r2SCAN+U gives Lu2Ni2O7 (Fd-3m) (temperature: 300) a largest principal value of the r2SCAN+U BTE lattice thermal conductivity tensor at 300 K of 8.36 W/(m K), a κl,avg (300 K, isotopically pure, BTE, r²SCAN+U) of 8.39 W/(m K), a relative weight of four-phonon processes in the scattering of heat-conducting phonons at 300 K (r2SCAN+U Boltzmann transport) of 12.5 %, a phonon mean free path at 50% cumulative lattice thermal conductivity at 300 K (BTE, r2SCAN+U) of 75.1 nm, a r2SCAN+U phonon thermal conductivity in the a direction at 300 K from Boltzmann transport theory of 8.36 W/(m K) and a lattice thermal conductivity along the b axis at 300 K (BTE, r2SCAN+U) of 8.36 W/(m K). r2SCAN+U predicts that Ag7Co7Au6Rh6O26 (R-3) (temperature: 300, grain: 50) has a largest principal value of the r2SCAN+U BTE lattice thermal conductivity tensor at 300 K of 21.64 W/(m K), a κl,avg (300 K, isotopically pure, BTE, r²SCAN+U) of 20.19 W/(m K), a relative weight of four-phonon processes in the scattering of heat-conducting phonons at 300 K (r2SCAN+U Boltzmann transport) of 13.7 %, a phonon mean free path at 50% cumulative lattice thermal conductivity at 300 K (BTE, r2SCAN+U) of 71.4 nm, a r2SCAN+U phonon thermal conductivity in the a direction at 300 K from Boltzmann transport theory of 21.64 W/(m K) and a lattice thermal conductivity along the b axis at 300 K (BTE, r2SCAN+U) of 21.64 W/(m K). r2SCAN+U predicts that CrIr2V3O12 (Imm2) (temperature: 300, grain: 50) (remark: without scattering by spins) has a largest principal value of the r2SCAN+U BTE lattice thermal conductivity tensor at 300 K of 19.41 W/(m K), a κl,avg (300 K, isotopically pure, BTE, r²SCAN+U) of 16.49 W/(m K), a r2SCAN+U phonon thermal conductivity in the a direction at 300 K from Boltzmann transport theory of 14.63 W/(m K), a lattice thermal conductivity along the b axis at 300 K (BTE, r2SCAN+U) of 19.41 W/(m K) and a κL along c at 300 K (r2SCAN+U, phonon BTE) of 15.32 W/(m K). r2SCAN+U predicts that trigonal CsCu₃O₂ (cesium copper oxide) (P-3m1, No. 164) (temperature: 300) has a largest principal value of the r2SCAN+U BTE lattice thermal conductivity tensor at 300 K of 1.65 W/(m K), a κl,avg (300 K, isotopically pure, BTE, r²SCAN+U) of 1.28 W/(m K), a relative weight of four-phonon processes in the scattering of heat-conducting phonons at 300 K (r2SCAN+U Boltzmann transport) of 19.1 %, a phonon mean free path at 50% cumulative lattice thermal conductivity at 300 K (BTE, r2SCAN+U) of 3.2 nm, a r2SCAN+U phonon thermal conductivity in the a direction at 300 K from Boltzmann transport theory of 1.65 W/(m K) and a lattice thermal conductivity along the b axis at 300 K (BTE, r2SCAN+U) of 1.65 W/(m K).